Crystal  System  Functional  Remark  Reaction energy to the adsorbed products relative to the separated reactants (annealed surface) [eV]
a-HfO2 with an OH site density of 6.7 sites/nm²  reaction Ge2H6 → Ge2H5* + H* (with the H going to the surface's O), 1.19 nm² cell  r2SCAN+rVV10  not checked against measurements; one patch of a glass that a learned potential made; other bonds change too  -0.27